Simulation summary

We ran transition-state theory on optB88-vdW//r2SCAN+rVV10 (no better than guessing on published processes) on the initial uptake of (tert-butyl)phosphine with no inhibitor on Si0.5Ge0.5(100)-(2×1):Cl with one Cl bonded to each dimer atom versus amorphous SiO2 with 4.1 OH per square nanometre (precursor at 10 Pa) (remark: r2SCAN+rVV10 missed its lab check on sticking probabilities; first steps on ideal surfaces, not a film's selectivity; one patch of a glass that a learned potential made; the limits are for a further step that takes 1 s or no time; the slab has a lower form; this approach missed its lab check on selectivity; uptake on Cl-terminated SiGe may be too low; uptake on SiO2 may be too low) and found that its lower limit of log10 of the uptake-rate selectivity for Cl-terminated SiGe over SiO2 at 400 °C is 10.2, its lower limit of log10 of the uptake-rate selectivity for Cl-terminated SiGe over SiO2 at 500 °C is 9.1, its upper bound on log₁₀[r_uptake(Cl-terminated SiGe)/r_uptake(SiO2)] at T = 400 °C is 11.4 and its upper bound on log₁₀[r_uptake(Cl-terminated SiGe)/r_uptake(SiO2)] at T = 500 °C is 10.1.